1. clean (11-20) surface of the 4H polytype of SiC, Si atom (in C2H6ClSi; bonded to 2 C and Cl, and to C of the surface) of reacted SiMe3Cl (split into C2H6ClSi (on C and Si) and CH3 (on Si)), at a coverage of 0.93/nm²: r2SCAN+rVV10 (remark: other products may be lower) internuclear distance of the silicon-carbon bond 1.86 Å, internuclear distance of the silicon-chlorine bond 2.20 Å, adsorbate–substrate bond distance d(Si–C) 1.86 Å, z coordinate relative to the highest non-hydrogen atom of the slab without adsorbate 1.8 Å